Calculated properties

Compound & Symmetry & Case & Theory & Remark & Result & lab value \\
\hline
4Hc-TaSe2 & P63mc & W substituting for Ta (site 1 of 2), 1 in 12 & r²SCAN & doubtful: it includes the strain energy of another functional's geometry & energy of substitution 1.09 eV & - \\
HfCuGe$_2$ & P4/nmm, no. 129 & - & r²SCAN & - & DOS near E$_F$ (about ±0.4 eV) 0.350 states/eV per atom & - \\
Sc$_6$IrAs$_2$ & P$\bar{6}$2m, no. 189 & - & r²SCAN & - & lattice parameter a 7.355 Å; cell parameter along the c axis 3.884 Å; theoretical density 5.584 g/cm³; ⟨d$_{NN}$⟩ 2.794 Å; min. internuclear distance 2.677 Å & - \\
PtPdSi (010) & Amm2, no. 38 & 14.9 Å film & r²SCAN & doubtful: the cells may differ in a second way, such as a distortion that only some of them made, so their differences needn't come from the stated change & specific surface energy 1.83 J/m2 & - \\
RuIr$_3$ & Pm$\bar{3}$m, no. 221 & neutral boron interstitial ($\mathrm{B_{i}}$), 32-atom cell, Ru-rich & PBEsol & doubtful & formation energy 0.85 eV & - \\
Ta$_3$NbMoS$_{10}$ & Cm, no. 8 & phosphorus replacing sulfur ($\mathrm{P_{S}}$) (site 7 of 10), 1 in 30 & r2SCAN+D3(BJ) & - & energy of substitution 2.22 eV & - \\
InBiS & - & iodine replacing sulfur ($\mathrm{I_{S}}$) in a sheet, 1 in 12 & r²SCAN & doubtful: a missing or small moment may come from starting with too little spin, or none & energy of substitution 1.24 eV & - \\
Hf2CrIn & P4/mmm & Sn substituting for In, 1 in 8 & r²SCAN & - & DOS near E$_F$ (about ±0.4 eV) 0.603 states/eV per atom & - \\
Y3Au2Zn3 & Cmcm & (110) surface, 8.1 Å film & HSE06 & - & DOS near E$_F$ (about ±0.2 eV) 0.609 states/eV per atom & - \\
C15 TiCo2 & Fd-3m & Ta substituting for Co, 1 in 16 & r²SCAN & - & energy of substitution 0.38 eV & - \\
Ta$_4$W (100) & I4/m, no. 87 & 3.6 Å film & r2SCAN+SOC & - & DOS near E$_F$ (about ±0.2 eV) 1.320 states/eV per atom & - \\
CuAu-ordered copper indium sulfide & P$\bar{4}$m2, no. 115 & phosphorus replacing indium ($\mathrm{P_{In}}$), 1 in 8 & N12 & doubtful: it includes the strain energy of another functional's geometry & energy of substitution 2.83 eV & - \\
SrAuP & Immm & (100) surface, 4.3 Å film & PBEsol & - & computed E$_g$ (direct) 0.672 eV & - \\
In2GaP3 & Pmn21 & neutral O interstitial, 24-atom cell, from the pure elements & r²SCAN & - & formation energy -1.52 eV & - \\
Cs$_2$Hg$_3$Ge$_2$S$_8$ (110) & P$\bar{1}$, no. 2 & 8.0 Å film & HSE06 & - & electron affinity (EA) 3.30 eV & - \\
Sc$_3$Ir$_2$Sn & P4/mmm, no. 123 & - & PBEsol & - & DOS near E$_F$ (about ±0.4 eV) 0.472 states/eV per atom & - \\
LuCuO$_3$ (100) & Pnma, no. 62 & 6.1 Å film & PBEsol & - & electron affinity (EA) 5.83 eV & - \\
Nb$_2$MoRu & P4/mmm, no. 123 & neutral ruthenium vacancy ($\mathrm{V_{Ru}}$), 32-atom cell, from the pure elements & HSE06 & doubtful: it includes the strain energy of another functional's geometry & formation energy 3.43 eV & - \\
Zr2AuAg & P4/mmm & - & PBEsol & - & formation energy -0.30 eV/atom & - \\
CaZn$_2$Ga$_3$ & P6/mmm, no. 191 & indium replacing zinc ($\mathrm{In_{Zn}}$), 1 in 12 & PBEsol & - & DOS near E$_F$ (about ±0.4 eV) 0.360 states/eV per atom & - \\
Mg3V2O8 & R-3m & H substituting for O (3-fold site), 1 in 32 & HLE17 & - & total magnetic moment per cell 0.999 μB; maximum site-projected spin moment 1.064 μB & - \\
NaSnF$_2$Br (010) & P2$_1$/m, no. 11 & 8.1 Å film & HSE06 & - & computed E$_g$ (direct) 4.289 eV & - \\
Cu$_4$TlIn$_3$Te$_8$ & C2, no. 5 & - & SevenNet-l3i5 (machine-learned potential) & - & formation energy -0.25 eV/atom & - \\
WTiMo2Se8 & Cm & Sb substituting for Se (site 4 of 8), 1 in 16 & r2SCAN+D3(BJ)-ATM & - & DOS near E$_F$ (about ±0.4 eV) 0.314 states/eV per atom & - \\
Zr$_2$TiCo$_3$Cu$_6$ & Fmmm, no. 69 & - & BEEF-vdW & - & formation energy -0.14 eV/atom & - \\
TiS$_2$ (titanium disulfide) & I4$_1$/amd, no. 141 & carbon replacing sulfur ($\mathrm{C_{S}}$), 1 in 16 & GFN1-xTB (tight binding) & - & computed largest gap near E$_F$ 0.223 eV; computed ε(lowest unoccupied) − ε(highest occupied) 0.000 eV & undoped TiS2 (CdI2 type, P-3m1): band gap 0.3 eV (single crystal) \\
CdHg$_3$S$_2$Te$_2$ & R3m, no. 160 & - & r²SCAN & - & formation energy -0.26 eV/atom & - \\
TaRh & P4/nmm, no. 129 & - & PBEsol & - & V/N 15.8 Å3/atom & - \\
Pb$_4$CdS$_5$ (100) & Immm, no. 71 & 6.1 Å film & rev-vdW-DF2 & - & E$_{vac}$ − E$_F$ 4.55 eV & - \\
SrCuSn$_2$ & - & (001) surface slab, about 9 Å thick & HSE06 & - & computed E$_{gap}$ 0.00 eV & - \\
ordered Mn$_3$Al$_{0.5}$Ga$_{0.5}$ & P4/mmm, no. 123 & - & SOGGA & - & net magnetization 0.75 μB/atom & - \\
ZrTiCoPd & P4mm, no. 99 & - & HSE06 & doubtful: it includes the strain energy of another functional's geometry & formation energy -0.36 eV/atom & - \\